Simulation summary

Q: What does r2SCAN give for LaAlS2 (space group P21/m)?
A: The density is 4.394 g/cm³, the mean distance to the nearest neighbour is 2.533 Å, the lattice constant a is 5.835 Å, the lattice constant b is 3.983 Å, the lattice constant c is 7.968 Å and the β of the conventional cell is 110.2 °.

Task: estimate the optB88-vdW result for rhombohedral ordered In0.625Al0.375P (space group R3m).
Answer: electron effective mass 0.10 electron masses

Q: What does LDA give for LiCdCl3 (space group Pm-3m)?
A: The lowest optical phonon at the zone centre (negative if imaginary) is -190.7 cm⁻¹.

Task: estimate the OFR2 result for monoclinic lanthanum zinc germanide LaZn2Ge2 (space group C2/m).
Answer: density of states within about 0.2 eV of the Fermi level 0.393 states/eV per atom